At the r²SCAN level, La interstitial in a-Al₃O₃N (charge state q = +3, arithmetic mean over cells) (remark: not checked against measurements; a learned potential made the glass) shows a barrier to migrate 10 Å from its lowest site of 4.71 eV.
According to r2SCAN+rVV10 on r2SCAN geometries, Mn interstitial in a-InGaZnO₄ (charge state q = +3, arithmetic mean over cells) (remark: not checked against measurements; a learned potential made the glass; a lower path may be missing) has a barrier to migrate 10 Å from its lowest site of 3.10 eV.
At the DD-PBE0 on r2SCAN geometries level, Co interstitial in a-Ge₂As₃Se₅ (charge state q = 0, arithmetic mean over cells) (remark: not checked against measurements; a learned potential made the glass; the guest binds to a flaw of the glass in some cells; charge or spin leaves the guest in some cells; an electronic state is unsure; a lower path may be missing) shows a barrier to migrate 10 Å from its lowest site of 1.23 eV.
According to DD-PBE0 on r2SCAN geometries, Sn dissolved interstitially in a-Si:H with 10% H (charge state q = 0, arithmetic mean over cells) (remark: not checked against measurements; a learned potential made the glass; a saddle is unconfirmed; a lower path may be missing; the glass settles at the lowest site, which raises the barrier) has a barrier to migrate 10 Å from its lowest site of 2.57 eV.
According to DD-PBE0 on r2SCAN geometries, an extra Y atom in amorphous In2O3 (charge +3, mean over cells) (remark: not checked against measurements; a learned potential made the glass) has a barrier to migrate 10 Å from its lowest site of 3.73 eV.
According to r²SCAN, Co interstitial in a-ZrSiO₄ (charge state q = +2, arithmetic mean over cells) (remark: not checked against measurements; a learned potential made the glass) has a barrier to migrate 10 Å from its lowest site of 1.79 eV.
According to HSE06 on r2SCAN geometries, Rh interstitial in a-GeSe (charge state q = +1, arithmetic mean over cells) (remark: not checked against measurements; a learned potential made the glass; a saddle is unconfirmed) has a barrier to migrate 10 Å from its lowest site of 2.32 eV.
According to r²SCAN, Rh interstitial in a-Zn₂SiO₄ (charge state q = 0, arithmetic mean over cells) (remark: not checked against measurements; a learned potential made the glass; a lower path may be missing; the glass settles at the lowest site, which raises the barrier) has a barrier to migrate 10 Å from its lowest site of 2.09 eV.
At the r2SCAN+rVV10 on r2SCAN geometries level, an extra K atom in amorphous HfO2 (charge +1, mean over cells) (remark: not checked against measurements; a learned potential made the glass; a lower path may be missing; may be too low, as a lower state was found) shows a barrier to migrate 10 Å from its lowest site of 4.44 eV.
According to HSE06 on r2SCAN geometries, Ir interstitial in a-Ta₃N₅ (charge state q = +1, arithmetic mean over cells) (remark: not checked against measurements; a learned potential made the glass; a lower path may be missing; an electronic state is unsure) has a barrier to migrate 10 Å from its lowest site of 2.59 eV.
At the PBEsol on r2SCAN geometries level, an interstitial Co in organosilicate glass (SiCOH) where methyl groups number one-third of the Si atoms (charge state q = 0, arithmetic mean over cells) (remark: not checked against measurements; the glass is a bond-switching model; an electronic state is unsure) shows a barrier to migrate 10 Å from its lowest site of 0.99 eV.
According to DD-PBE0 on r2SCAN geometries, Rh interstitial in a-ZrO₂ (charge state q = +1, arithmetic mean over cells) (remark: not checked against measurements; a learned potential made the glass; a lower path may be missing) has a barrier to migrate 10 Å from its lowest site of 2.63 eV.
According to DD-PBE0 on r2SCAN geometries, an extra Mo atom in organosilicate glass (SiCOH) whose bridges are one-quarter CH₂ (charge state q = 0, arithmetic mean over cells) (remark: not checked against measurements; the glass is a bond-switching model; an electronic state is unsure; a lower path may be missing) has a barrier to migrate 10 Å from its lowest site of 2.53 eV.
According to PBEsol on r2SCAN geometries, Ir interstitial in a-SrTiO₃ (charge state q = +1, arithmetic mean over cells) (remark: not checked against measurements; a learned potential made the glass) has a barrier to migrate 10 Å from its lowest site of 3.13 eV.
At the DD-PBE0 on r2SCAN geometries level, a single Ir impurity atom in H-free SiOC glass with 9% C (charge state q = 0, arithmetic mean over cells) (remark: not checked against measurements; the glass is a bond-switching model) shows a barrier to migrate 10 Å from its lowest site of 2.56 eV.
At the r²SCAN level, Rh interstitial in a-GeO₂ (charge state q = +1, arithmetic mean over cells) (remark: not checked against measurements; a learned potential made the glass) shows a barrier to migrate 10 Å from its lowest site of 1.40 eV.
According to r2SCAN+rVV10 on r2SCAN geometries, an extra W atom in organosilicate glass (SiCOH) with one methyl group to three Si (charge +1, mean over cells) (remark: not checked against measurements; the glass is a bond-switching model; charge or spin leaves the guest in some cells; an electronic state is unsure; a lower path may be missing; a saddle is unconfirmed) has a barrier to migrate 10 Å from its lowest site of 2.97 eV.
According to PBEsol on r2SCAN geometries, an extra Zn atom in amorphous GeO2 (charge +2, mean over cells) (remark: not checked against measurements; a learned potential made the glass) has a barrier to migrate 10 Å from its lowest site of 1.19 eV.
At the PBEsol on r2SCAN geometries level, Ni interstitial in a-Nb₂O₅ (charge state q = 0, arithmetic mean over cells) (remark: not checked against measurements; a learned potential made the glass; charge or spin leaves the guest in some cells; an electronic state is unsure) shows a barrier to migrate 10 Å from its lowest site of 0.78 eV.
According to r²SCAN, a single Rh impurity atom in H-free SiOC glass with 9% C (charge state q = +1, arithmetic mean over cells) (remark: not checked against measurements; the glass is a bond-switching model; an electronic state is unsure) has a barrier to migrate 10 Å from its lowest site of 1.96 eV.
At the PBEsol on r2SCAN geometries level, an interstitial W atom in a-SiC:H with 42% H (charge state q = 0, arithmetic mean over cells) (remark: not checked against measurements; the glass is a bond-switching model; a lower path may be missing; an electronic state is unsure; a saddle is unconfirmed) shows a barrier to migrate 10 Å from its lowest site of 7.10 eV.
At the PBEsol on r2SCAN geometries level, Ta interstitial in a-SiO₂ (charge state q = 0, arithmetic mean over cells) (remark: not checked against measurements; a learned potential made the glass; a lower path may be missing) shows a barrier to migrate 10 Å from its lowest site of 3.52 eV.
At the HSE06 on r2SCAN geometries level, Ir dissolved interstitially in a-SiCN:H with 39% H (charge state q = +1, arithmetic mean over cells) (remark: not checked against measurements; the glass is a bond-switching model; a lower path may be missing; an electronic state is unsure) shows a barrier to migrate 10 Å from its lowest site of 3.70 eV.
According to r²SCAN, In dissolved interstitially in a-SiCN:H with 21% H (charge state q = +1, arithmetic mean over cells) (remark: not checked against measurements; the glass is a bond-switching model; the guest binds to a flaw of the glass in some cells; the glass settles at the lowest site, which raises the barrier; a lower path may be missing) has a barrier to migrate 10 Å from its lowest site of 3.05 eV.